DFT results

1. ScIn7O12 in C2/c: r2SCAN meta-GGA mass density 6.67 g/cm3, energy relative to competing phases 11 meV per atom, cohesive energy (E$_{coh}$) 4.84 eV atom⁻¹
2. KMo6Se2S10 in P-1: revTPSS mass density 4.02 g/cm3, total DOS at the Fermi energy 0.36 per eV per atom
3. PdSO$_4$ in C2/c, no. 15: r2SCAN meta-GGA mass density 3.95 g/cm3, energy relative to competing phases 9 meV per atom, cohesive energy (E$_{coh}$) 4.13 eV atom⁻¹
4. Ba2AgO3 in C2/m: r²SCAN+rVV10 mass density 6.64 g/cm3, cohesive energy (E$_{coh}$) 4.76 eV atom⁻¹, total DOS at the Fermi energy 0.162 per eV per atom
5. Zr$_2$O$_3$Te in P4/nmm, no. 129: r²SCAN+rVV10 mass density 6.46 g/cm3, energy relative to competing phases 35 meV per atom, cohesive energy (E$_{coh}$) 6.92 eV atom⁻¹
6. ThHf$_7$C$_8$ in Fm$\bar{3}$m, no. 225: DFT-LDA mass density 12.81 g/cm3, energy relative to competing phases 132 meV per atom, total DOS at the Fermi energy 0.16 per eV per atom
7. ordered Hg$_{0.25}$Zn$_{0.75}$Te in Pm, no. 6: r²SCAN+rVV10 mass density 6.35 g/cm3, energy relative to competing phases 16 meV per atom, cohesive energy (E$_{coh}$) 2.40 eV atom⁻¹
8. Sc$_5$Ir$_4$Ga in P4/m, no. 83: r2SCAN meta-GGA mass density 10.42 g/cm3, energy relative to competing phases 1 meV per atom, cohesive energy (E$_{coh}$) 6.18 eV atom⁻¹, total DOS at the Fermi energy 0.17 per eV per atom
9. LiTi$_3$Cu$_2$ in P4/nmm, no. 129: r²SCAN+rVV10 mass density 5.07 g/cm3, energy relative to competing phases 42 meV per atom, cohesive energy (E$_{coh}$) 4.17 eV atom⁻¹, total DOS at the Fermi energy 0.44 per eV per atom
10. Rb$_{12}$HgU$_5$Br$_{36}$ in P$\bar{1}$, no. 2: r²SCAN+U mass density 4.27 g/cm3, energy relative to competing phases 15 meV per atom
11. PtRuNb3B4 in Pmmn: GGA-PBEsol mass density 10.19 g/cm3, energy relative to competing phases 61 meV per atom, total DOS at the Fermi energy 0.46 per eV per atom
12. MoPt$_2$ in Immm, no. 71: r2SCAN meta-GGA mass density 17.81 g/cm3, energy relative to competing phases -70 meV per atom, cohesive energy (E$_{coh}$) 6.05 eV atom⁻¹, total DOS at the Fermi energy 0.60 per eV per atom